Mg2PdSc (F-43m, cubic) / GGA-PBEsol / DOS within ~0.2 eV of EF 0.860 states/eV per atom / mean Fermi velocity ⟨vF⟩ 3.551 10⁵ m/s / polycrystalline shear modulus in the Voigt-Reuss-Hill approximation 26.52 GPa / Young's modulus (Voigt–Reuss–Hill average) 71.17 GPa / elastic stiffness coefficient c11 92.45 GPa / elastic stiffness coefficient c12 66.25 GPa
CdZnPb2As4 (I-4) / HSE06 hybrid DFT / DOS within ~0.2 eV of EF 0.016 states/eV per atom
AgMgSn2Sr (I-4m2, tetragonal) / HSE03 / DOS within ~0.2 eV of EF 0.205 states/eV per atom / polycrystalline shear modulus in the Voigt-Reuss-Hill approximation 26.02 GPa / Young's modulus (Voigt–Reuss–Hill average) 65.85 GPa / elastic stiffness coefficient c11 77.99 GPa / elastic stiffness coefficient c12 25.96 GPa / elastic stiffness coefficient c13 29.76 GPa
CrB-type scandium monosilicide / OFR2 / DOS within ~0.2 eV of EF 0.505 states/eV per atom / mean Fermi velocity ⟨vF⟩ 4.308 10⁵ m/s
Au5Ta (P-62m, hexagonal) / DFT-LDA / DOS within ~0.2 eV of EF 0.386 states/eV per atom
FePdSc2 (P4/mmm, tetragonal) / optB88-vdW / DOS within ~0.2 eV of EF 0.355 states/eV per atom / mean Fermi velocity ⟨vF⟩ 4.482 10⁵ m/s
GaIrRhSc (F-43m, cubic), in the ScIrCoGa lattice / LDA (VWN) / DOS within ~0.2 eV of EF 0.131 states/eV per atom
Al2FeY (Cmcm, orthorhombic) / PBEsol+SOC / DOS within ~0.2 eV of EF 1.053 states/eV per atom / maximum spin magnetic moment on a single atom 1.631 μ_B / highest atom-resolved orbital moment mL in absolute value 0.111 μ_B
Zr2PdPt3Al2 (P3m1) / DFT-LDA / DOS within ~0.2 eV of EF 0.590 states/eV per atom
HfP2Sn3Zr4 (Fmmm, orthorhombic) / HSE06 hybrid DFT / DOS within ~0.2 eV of EF 0.631 states/eV per atom
InPdZr6 (Pm-3, cubic) / r²SCAN+SOC / DOS within ~0.2 eV of EF 1.110 states/eV per atom
V2ZnN (P63/mmc) / SG4 / DOS within ~0.2 eV of EF 0.672 states/eV per atom